Simulation summary

We ran MS-B86bl on the (010) face of orthorhombic TiTa2Mo in Immm (9.2 Å film) and found that its electron work function is 4.58 eV.

We ran DFT (PBEsol) on the (100) face of tetragonal WFePt2 in I4/mmm (7.5 Å film) and found that its magnetic moment is 0.56 Bohr magnetons per atom.